Calculated properties

We ran HSE06 on the (010) surface of Mo2Si3C5 (Imm2) (15.3 Å film) (remark: doubtful: it includes the strain energy of another functional's geometry) and found that its specific surface energy is 1.66 J m-2.